DFT results

Formula	Symmetry	System	Method	Remark	Result
gaseous GaH3(OMe2)	-	name: (dimethyl ether)trihydridogallium	CCSD(T)//ωB97X-D3(BJ)	not checked against measurements	vertical ionization energy 10.11 eV; adiabatic ionization energy 8.96 eV
Ru(0001) with 8.9 F per nm² on its terrace	-	etch step *RuF4 + *F → RuF5(g) (the Ru is an adatom, and takes F from the terrace), 1.01 nm² cell	RPBE//r²SCAN+rVV10	not checked against measurements	activation barrier (from the start of the path) 0.49 eV; reverse barrier (from the adsorbed products) 0.57 eV
*C2H5 → *CH3CH + *H on t-MoSi2(112) (tetragonal phase, Si-terminated)	-	-	harmonic transition-state theory on optB88-vdW//rev-vdW-DF2	the same calculation in rev-vdW-DF2 missed its lab check on barriers; the barrier may be too low, as DFT didn't follow the whole path	log10 of the forward rate constant in s⁻¹ (200 °C) -2.5; log10 of the forward rate constant in s⁻¹ (300 °C) 0.1; log10 of the forward rate constant in s⁻¹ (400 °C) 1.9; log10 of the backward rate constant in s⁻¹ (300 °C, per site at unit coverages) 3.6
gas-phase HfF4···AlH(CH3)2 adduct formed prior to ligand exchange to HfHF3 and Al(CH3)2F	-	singlet spin state	ωB97M-V//ωB97X-D3(BJ)	not checked against measurements	enthalpy at 298 K relative to the separated reactants -90.6 kJ/mol
low-density a-InGaZnO4 (ρ = 4.75 g/cm³)	-	Ga atom (with a share of the trapped electrons; neighbours O at 1.84, 1.84 and 1.95 Å; nearest metal In at 2.68 Å; 1.63 Å from the defect) at an O vacancy (charge 0; the missing O was bonded to 1 In and 2 Ga; nearest metals In at 1.6 Å, Ga at 1.6 Å, Ga at 2.5 Å, Ga at 3.3 Å and Ga at 3.6 Å)	HSE06 ΔSCF on r²SCAN geometries	not checked against measurements; a learned potential made the glass; includes a lasting rearrangement of the glass	core-level Ga 2p binding-energy shift (relative to its element's mean in the defect-free film) -0.87 eV
rutile (titanium dioxide)	-	interstitial chromium atom	DD-RSH-CAM	a lower state may be missing; less sure for a partly filled d or f shell; an unsure finite-size correction; this method missed its lab check	transition level above valence band (+6/+4) 0.34 eV; transition level below conduction band (+6/+4) 3.73 eV
amorphous Si3N4 with 4.3 NH2 and 4.3 NH per nm²	-	reaction Ru(PhEt)(Et-chd) → Ru(PhEt)* + Et-chd (Ru(PhEt)(Et-chd) = (1-ethyl-1,4-cyclohexadiene)(ethylbenzene)ruthenium) at a full inhibitor layer of butanal (bound by butanal → C4H8O*; 0.9 per nm²), 1.16 nm² cell, gas at 10 Pa	transition-state theory on HSE06-D3(BJ)//r²SCAN+rVV10	not checked against measurements; from a constrained structure, not a true saddle; its edge-sharing tetrahedra may be unusually reactive; one patch of a glass that a learned potential made; the slab has a lower form; with estimated vibrations	log10 of the net rate per site in s⁻¹, ignoring competing reactions (150 °C) -15.3; log10 of the net rate per site in s⁻¹, ignoring competing reactions (250 °C) -11.3; log10 of the net rate per site in s⁻¹, ignoring competing reactions (350 °C) -8.7
Cu2O(100) with 5.6 bridging OH/nm² (model of native copper oxide)	-	bis(cyclopentadienyl)dimethylhafnium adsorbed, 1.43 nm² supercell	transition-state theory on rev-vdW-DF2//r²SCAN+rVV10	not checked against measurements	Arrhenius activation energy of molecular desorption (250 °C) 0.65 eV; log10 of the rate constant of molecular desorption in s⁻¹ (150 °C) 9.8; log10 of the rate constant of molecular desorption in s⁻¹ (250 °C) 11.3; log10 of the rate constant of molecular desorption in s⁻¹ (350 °C) 12.2; log10 of the rate constant of molecular desorption in s⁻¹ (450 °C) 12.9
gaseous WO(OH)	-	name: hydroxooxotungsten	PBE0-D3(BJ)//ωB97X-D3(BJ)	the doublet is spin-contaminated, so the true gap may differ much	electronic energy of the doublet relative to the quartet 0.46 eV
fluorine–oxygen-vacancy complex in the vicinity of the Si(001)–Al2O3 interface	-	0.2 Å into the amorphous Al2O3 from interface 1, the upper (001) face of Si against Al2O3	HSE06	one site in one model; this method missed its lab check	transition level above valence band of Si (+1/-1) 0.73 eV
polar o-phase (Pca21) HfO2 (010) film with 6 layers of metal ions and vacuum on both sides	-	polar axis along c, 1 O replaced by NH on each surface per 26 Å² cell	LDA on r²SCAN+rVV10 geometries	not checked against measurements	surface energy (mean of both faces, relative to the crystal and free NH3 and H2O at 0 K) 2.92 J/m²; energy relative to the bulk monoclinic (P21/c) phase and free NH3 and H2O at 0 K 849.2 meV per cation; energy of the crystal that it was cut from relative to the bulk monoclinic (P21/c) phase 48.6 meV per cation; energy change from the bare film (per O replaced by NH, taking up NH3 and giving off H2O, negative if favorable) 1.302 eV
the reaction TiCl3* → TiCl2* + Cl* on Si-terminated C54-TiSi2(111) precovered with 13.2 Si per nm²	-	1.36 nm² cell	harmonic transition-state theory on r²SCAN+rVV10//rev-vdW-DF2	the same calculation in rev-vdW-DF2 missed its lab check on clean surfaces' barriers; the search may have missed a lower arrangement of the layer	log10 of the forward rate constant in s⁻¹ (200 °C) 2.3; log10 of the forward rate constant in s⁻¹ (300 °C) 4.0; log10 of the forward rate constant in s⁻¹ (400 °C) 5.2
free-standing monolayer h-BN with a single B vacancy, at 4% biaxial tension	-	sheet supercell, N_atoms = 71	HSE06+rVV10 on r²SCAN+rVV10 geometries	-	highest filled level relative to the vacuum -6.73 eV; lowest empty level relative to the vacuum -4.39 eV
non-crystalline SiO2 with 4.1 surface OH groups per square nanometer	-	reaction EtSH → SEt* + H* (by S-H scission, opening one of the surface's Si-O bonds; EtSH = ethanethiol), 1.45 nm² supercell	optB88-vdW//r²SCAN+rVV10	not checked against measurements; one patch of a glass that a learned potential made; the slab has a lower form	reaction energy (from the separated reactants to the adsorbed products) -0.06 eV
an O vacancy with added S near the interface of amorphous Al2O3 on amorphous InGaZn4O7	-	0.2 Å into the amorphous Al2O3 from interface 1	HSE06	one site in one model; this method missed its lab check	isotropic S-33 hyperfine coupling of the atom with the most spin (charge state +1) 41.2 MHz
Mo(CH2CHCH2)Cp adsorbed on Mo(111)	-	-	RPBE//rev-vdW-DF2	the same calculation in rev-vdW-DF2 missed its lab check	formation energy (against Mo(s), CH4(g) and H2(g)) 8.26 eV
dinickel silicide (Ni2Si)	Pnma, No. 62	O atoms randomly occupying interstitial sites, c = 12.0/100 per lattice site, no phonons, direction-averaged	r²SCAN + Kubo-Greenwood on PBEsol geometries	not checked against measurements; a cell changed shape, which a film might not allow; not fully relaxed	residual resistivity 192 μΩ cm; residual resistivity per defect concentration 16 μΩ cm per % of sites
the gas-phase dissociation TiH2F → TiHF + H	-	-	B2GP-PLYP-D3(BJ)//ωB97X-D3(BJ)	not checked against measurements	bond dissociation energy at 0 K 2.61 eV
a 3-atom Ag cluster on bare cubic TaN(100), distorted	-	unreacted with the surface	PBEsol	the same calculation in r2SCAN+rVV10 missed its lab check; a soft, vacancy-free slab, unlike the real crystal	energy of the heaped or upright form less the flat-lying form 0.66 eV
the aqueous cleavage of the Ge-H bond of GeH(GeH3)2-H (a cluster model of germanium) by OH⁻	-	1 further explicit water, etchant at 1 mol/L, direct path with no adduct	LC-ωPBE-D3(BJ)/SMD//B3LYP-D4	this method missed its lab check; the change with temperature is unreliable; with so few waters the separated reactants lie too high, so the etchant seems too reactive; ωB97M-V's barriers for Ge and SiGe are far above those from measured etch rates	log10 of the Eyring rate per bond in s⁻¹ (80 °C, 1 mol/L of etchant) -3.7
surface reaction CCHCH2CCCH2CH2CO(ads) + O(ads) → CCHCHCCCH2CH2CO(ads) + OH(ads) on Ir(211)	-	-	harmonic transition-state theory on r²SCAN+rVV10//rev-vdW-DF2	the same calculation in rev-vdW-DF2 missed its lab check on barriers	log10 of the forward rate constant in s⁻¹ (200 °C, per site at unit coverages) -0.6; log10 of the forward rate constant in s⁻¹ (300 °C, per site at unit coverages) 1.7; log10 of the forward rate constant in s⁻¹ (400 °C, per site at unit coverages) 3.4; log10 of the backward rate constant in s⁻¹ (300 °C, per site at unit coverages) -1.4
gas-phase reaction BiPh3 + HF → BiPh2F + C6H6	-	-	ωB97M-V//PBE0-D3(BJ)	not checked against measurements; the barrier from the reactants' complex may be much higher	activation enthalpy at 298 K (one step, from separated reactants) 70.2 kJ/mol; Gibbs energy of activation at 298 K and 1 bar (one step, from separated reactants) 113 kJ/mol; Gibbs energy of activation at 500 K and 1 bar (one step, from separated reactants) 143 kJ/mol; Gibbs energy of activation at 700 K and 1 bar (one step, from separated reactants) 173 kJ/mol
a-InGaZnO (In:Ga:Zn = 1:3:2)	-	O atom (bonded to 1 In and 2 Zn; 3.47 Å from the defect) at an O vacancy holding one H (charge +1; as H on metal; the missing O was bonded to 1 In and 2 Ga; nearest metals Ga at 1.9 Å, Ga at 1.9 Å, In at 2.7 Å, Zn at 3.4 Å and In at 3.5 Å)	r2SCAN	not checked against measurements; a learned potential made the glass; without the cell's charged background, about 0.2 eV higher per unit of positive charge; with the core hole its sign may differ	initial-state O 1s binding-energy shift (relative to its element's mean in the defect-free film) -0.52 eV; initial-state O 1s binding-energy shift (relative to the same atom without the defect) 0.10 eV
gas-phase reaction [GaMe]2 → 2 GaMe	-	-	r²SCAN-D4//PBE0-D3(BJ)	-	dissociation enthalpy at 298 K 50.3 kJ/mol